An O atom (in C2H6GaO3; bonded to O and C) of the adsorbed product of the step O-GaMe2* + O3 → O-GaMe(OOOMe)* (earlier: GaMe3 binds at O-H and loses Me as CH4) on hydroxylated (010) surface of β-Ga₂O₃ with OH densities of 5.8 nm⁻² (terminal) and 5.8 nm⁻² (bridging) (adsorption density 0.73 nm⁻²) was studied in r2SCAN on r2SCAN+rVV10 geometries (remark: the product may have lower forms), where its ground-state q_Bader(O) equals -0.54 e.
Within r2SCAN on r2SCAN+rVV10 geometries, a surface O atom (bonded to Si, and to Sb of the adsorbate; 0.3 Å below the adsorbate-free surface's top heavy atom) beside the adsorbed product of the step O-SbCl2* + H2S → O-SbCl(SH)* + HCl (earlier: SbCl3 binds at O-H and loses Cl as HCl) on silanol-terminated SiO₂ (α-cristobalite, (101) face) with 4.9 single ≡Si–OH sites per nm² (adsorption density 0.61 nm⁻²) (remark: the product may have lower forms) is found to have a ground-state q_Bader(O) of -1.46 e.
Within r2SCAN meta-GGA, a complex of a Mg atom occupying an Al lattice site and a N atom occupying an O lattice site in α-Al₂O₃ (R3̄c, no. 167) (net charge +2 e) is found to have a Bader charge of one O atom 1.7 Å from the defect center of -1.08 e, a Bader charge of one Al atom 2.2 Å from the defect center of 2.49 e, a Bader charge of one O atom 2.2 Å from the defect center of -1.10 e, a Bader charge of one O atom 2.3 Å from the defect center of -1.66 e, a Bader charge of one Al atom 2.4 Å from the defect center of 2.50 e and a Bader charge of one O atom 2.4 Å from the defect center of -1.65 e.
Within r2SCAN on r2SCAN+rVV10 geometries, an O atom (bonded to C, and to Hf of the surface; accepting an H bond from N) of intact adsorbed HCOOH on aminated m-HfO₂(001) with 3.8 bridging NH₂/nm² and 3.8 bridging OH/nm² (adsorption density 0.95 nm⁻²) (remark: the surface is metastable, as it has a lower form; at best metastable, as a reacted form is lower; less sure, as electrons probably drifted into a level that the hole pulls down) is found to have a Bader charge on O in the core-hole state, including the charge of the hole of -0.71 e and a number of electrons gained by the adsorbate on core-hole formation from Bader analysis, which overestimates the charge transfer of 0.17.